r²SCAN+rVV10 gives the reaction SiCl4(g) → SiCl3* + Cl* (dissociative adsorption; SiCl3 goes to the Ge rest atom and Cl to the Ge adatom) at an adatom and the nearest rest atom (bare Ge and bare Ge) on clean Ge(111)-2×2 with adatoms (1.66 nm² cell) (remark: this method missed its lab check on barriers) an activation barrier (from the adsorbed state) of 0.59 eV, a transition-state energy (relative to the separated reactants) of 0.11 eV, a reverse barrier of 1.38 eV and an overall barrier (largest rise from any state to a later one) of 0.59 eV. r²SCAN on HSE06 geometries predicts that Hf-site Nb paired with Hf-site Sc in monoclinic hafnia [P2_1/c] (charge -1, spin 1/2, about C1 symmetry, nucleus: O with 3 Hf at 2.15 to 2.26 Å and 1 Nb at 2.17 Å, 2.17 Å from the atom with the most spin) has a quadrupole coupling eQVzz/h of ¹⁷O of -1.02 MHz and a net spin on the atom (in its Voronoi cell) of 0.035 electrons. PBEsol ΔSCF on r²SCAN+rVV10 geometries predicts that an O atom (bonded to Mo, and to Zn of the surface; one of 2 alike) of intact adsorbed MoO2Cl2 on bare zinc-blende ZnS(110) (surface coverage 0.82 nm⁻²) (remark: not checked against measurements; less sure, as electrons probably drifted into a level that the hole pulls down) has a core-level O 1s binding-energy shift (relative to O bonded to Mo in gaseous MoO2Cl2) of -1.69 eV. DFT-r2SCAN gives V_Ge near the SiO2/Si0.5Ge0.5(001) interface with Si0.5Ge0.5 coherently strained to Si (at a depth of 4.9 Å in the Si0.5Ge0.5 from interface 1, with 2 Ge + 2 Si as nearest neighbors) (remark: one site in one model; shallow levels aren't counted; the defect moves or rebonds away from this site; its rebonding leaves an atom further out short of a bond) a stable charge with the Fermi level at the VBM of Si0.5Ge0.5 of -1 e and a stable charge with the Fermi level at the CBM of Si0.5Ge0.5 of -2 e. DD-PBE0 on HSE06 geometries predicts that Ga-site Li paired with N-site S in gallium nitride (charge +1, spin 1, about Cs symmetry, nucleus: Li with 3 N at 1.88 to 2.13 Å, 1 S at 2.29 Å and 1 Ga at 2.69 Å, part of the defect, 2.12 Å from the atom with the most spin) (remark: rough, as it's sensitive to the k-mesh) has an isotropic ⁷Li hyperfine coupling a of 8.99 MHz and an axial ⁷Li hyperfine coupling b (A∥ = a + 2b) of 1.96 MHz. DFT-HSE06 gives interstitial O near the Si(001)/HfSiO4 interface (0.5 Å into the Si from interface 2, the lower (001) face of Si against HfSiO4, bonded to 2 Si at charge 0) (remark: one site in one model; shallow levels aren't counted) a stable charge across the gap of Si of 0.00 e. r²SCAN+rVV10 gives the band of the umbrella of CH3 bonded to C (one mode per cell) at the reacting site after the step O-MoCl4* + AlEt3 → O-MoEtCl3* + AlEt2Cl (earlier: MoCl5 binds at O-H and loses Cl as HCl) on Q³ α-cristobalite SiO2(101) surface (4.9 SiOH nm⁻²) (simulation cell of 1.6 nm²) (remark: such values missed their lab check in r2SCAN+rVV10; the product may have lower forms) a harmonic wavenumber of 1383 cm-1. HSE06 + one-dimensional multiphonon theory gives a vacancy on the Si sublattice paired with H at an interstitial site in beta-silicon nitride (spin magnetic moments of 1 and 0 μB in charge states -2 and -3, respectively) (remark: one charge is never the lowest (negative U); from an extrapolated curve; other routes probably dominate; such values missed their lab check badly, and real capture can be far faster) a direct multiphonon capture cross-section at 300 K (hole capture at charge -3) of 1.3e-21 cm², a direct multiphonon capture cross-section at 150 K (hole capture at charge -3) of 2e-21 cm², a direct multiphonon capture cross-section at 450 K (hole capture at charge -3) of 1.5e-21 cm², a direct multiphonon capture coefficient at 300 K (hole capture at charge -3) of 1.5e-14 cm³/s and an activation energy of the capture cross-section near 300 K (hole capture at charge -3) of 0.00 eV. DFT-r2SCAN predicts that the Cu-Cl pair (Cu on Ru's site and Cl off-centre on a vacant Ru site) in Ru [P63/mmc] (96-site supercell, 2.81 Å apart, on lattice sites 2.71 Å apart, sharing 1 host neighbour, Cl beside 3 Ru) has a shortest Cl-Ru distance of 2.31 Å and a displacement of Cl off the lattice site of 0.53 Å. r²SCAN with HSE06 band edges predicts that Zn-site Pt in ordered Mg0.25Zn0.75Se [P-43m] (ordered alloy) (remark: spin-orbit coupling matters here, and is left out; less sure for a partly filled d or f shell; a charge may not be stable; the host's gap may be too narrow) has a transition level above valence band (-1/-2) of 2.35 eV and a transition level below conduction band (-1/-2) of 0.29 eV. ωB97X-D3(BJ) predicts that an intermediate of the gas-phase ligand exchange Ir(EtCp)(cod) + AlH3 → IrH(cod) + AlH2(EtCp) (singlet, with both the old and the new bonds; cod: 1,5-cyclooctadiene) has a Ir-C distance (bond that the reaction breaks) of 2.25 Å, a Ir-C Mayer bond order (bond that the reaction breaks) of 1.08, a Al-H distance (bond that the reaction breaks) of 1.86 Å, a Al-H Mayer bond order (bond that the reaction breaks) of 0.36, a Ir-H distance (bond that the reaction forms) of 1.68 Å and a Ir-H Mayer bond order (bond that the reaction forms) of 0.59. TASK on r²SCAN geometries gives α-Ga2O3 (R-3c) doped with W on 1.56% of the Ga sites (6.5×10²⁰ cm⁻³) (neutral dopants in a periodic supercell, undoped r2SCAN lattice parameters, without SOC) (remark: not checked against measurements) a mean energy of the minority-spin W d level in the conduction band (above the valence band edge) of 7.24 eV, a bottom of the minority-spin W d level in the conduction band (above the valence band edge) of 7.09 eV, a top of the minority-spin W d level in the conduction band (above the valence band edge) of 7.51 eV, a filling of the minority-spin W d level in the conduction band of 0.0 % and a share on W of the minority-spin W d level in the conduction band of 55 %. LAK on r²SCAN geometries predicts that an O atom (bonded to 4 In; 3.65 Å from the defect) at an O vacancy (charge 0; the missing O was bonded to 4 In; nearest metals In at 1.7 Å, In at 2.2 Å, In at 2.3 Å, In at 2.6 Å and In at 3.8 Å) in amorphous In2O3 (remark: such values missed their lab check; a learned potential made the glass; it may ionize in a larger cell; includes a lasting rearrangement of the glass) has a quadrupole coupling C_Q of ¹⁷O of 2.66 MHz. DFT-r2SCAN predicts that an O atom (bonded to 1 Ga and 3 Zn; 3.90 Å from the defect) at interstitial H (charge -1; as a hydroxyl; nearest metals Zn at 2.5 Å, Zn at 2.5 Å, Zn at 2.6 Å, Zn at 2.6 Å and Zn at 2.9 Å) in amorphous Ga-Zn oxide (Ga:Zn = 1:5) (remark: not checked against measurements; a learned potential made the glass; it may ionize in a larger cell; metals trap two of the electrons, and in HSE06 such forms are almost never as stable as charge +1; includes a lasting rearrangement of the glass; without the cell's charged background, about 0.2 eV higher per unit of positive charge; with the core hole its sign may differ) has an initial-state O 1s binding-energy shift (relative to its element's mean in the defect-free film) of 0.55 eV and an initial-state O 1s binding-energy shift (relative to the same atom without the defect) of 0.17 eV. DFT-r2SCAN gives Cl interstitial migration in vanadium nitride [P-6m2] (Cl substitutional on a N site by kick-out in the ground state, highest saddle of [001] migration, Cl coordinated by 2 N + 3 V, host N atoms off their lattice sites) (remark: rough, from a coarse k-mesh) a relaxation volume of 23.8 Å³. PBEsol ΔSCF on r²SCAN+rVV10 geometries predicts that a P atom (bonded to 3 O and C) of intact adsorbed BuPO3H2 on bare Mo(110) slab (surface coverage 0.65 nm⁻²) (remark: its lab check passed, but had no case like this) has a core-level P 2p3/2 binding energy (from the Fermi level, calibrated to one measured line) of 134.09 eV.